According to r²SCAN, Ti4Si3Ge in C2/m, monoclinic (remark: doubtful: it includes the strain energy of another functional's geometry) has an energy relative to the Fmmm order of -7.991 meV/atom. At the LDA level, a two-dimensional crystal of MnP2GeSe6 shows an ionization energy of 5.13 eV. At the GGA-PBE level, ZrAs in F-43m shows a density of states within about 0.2 eV of the Fermi level of 0.683 states/eV per atom and a mean Fermi velocity of 4.374 10⁵ m/s. According to GGA-PBEsol, In2SnSe4 in I-4m2, tetragonal has a formation energy of -0.38 eV per atom. According to PBEsol+SOC, fluorite-type Al2Pt in Fm-3m, cubic has a density of states within about 0.2 eV of the Fermi level of 0.394 states/eV per atom and a mean Fermi velocity of 9.402 10⁵ m/s. At the PBEsol+D3 level, InAlPAs in R3m (remark: without LO-TO splitting) shows a highest zone-center phonon of 428 cm⁻¹. According to PW91, BiGaPt6 in P4/mmm, tetragonal has a density of states within about 0.2 eV of the Fermi level of 0.492 states/eV per atom. At the GGA-PBE level, CrLuO3 in Pnma, orthorhombic (remark: not the ground state) shows a magnetic moment of 0.60 μB per atom. According to GGA-PBE, Li3SbNi2O6 in C2/c, monoclinic (+1.5% biaxial strain in the (100) plane, other dimensions held) has a mean distance to the nearest neighbour of 2.020 Å, a shortest distance from Li to its first shell of neighbours of 1.993 Å and a longest distance from Li to its first shell of neighbours of 2.300 Å. At the GGA-PBE level, Al2GaAsSb2 in P3m1, trigonal shows a volume of 27.9 Å³ per atom. According to GGA-PBEsol, V2NiGaN in P4/mmm has a density of states within about 0.2 eV of the Fermi level of 0.574 states/eV per atom. At the r²SCAN level, CdHg3Zn2Te6 in P3m1 (remark: doubtful: the gap is so narrow that the bands may be inverted) shows a hole mass (harmonic mean over directions) of 0.079 m_e.